Computed values

## V_O with added S near the a-HfO₂/a-InGa₃Zn₂O₈ interface, 0.2 Å from interface 1 on the amorphous HfO₂ side
TASK results
remark: one site in one model; shallow levels aren't counted; the passivant doesn't stay bonded at the defect; the defect moves or rebonds away from this site; includes a wider rearrangement of the stack; a more oxidized form may be more stable
stable defect charge at E_F − E_V = 0, with E_V that of a-InGa₃Zn₂O₈: 6 e

## gas-phase ion-pair formation e⁻ + W(CO)₄(thf) → W(CO)₄⁻ + THF⁺ + e⁻, thf: tetrahydrofuran
ωB97M-V//ωB97X-D3(BJ) results
remark: not checked against measurements
thermochemical threshold E_th(0 K): 8.92 eV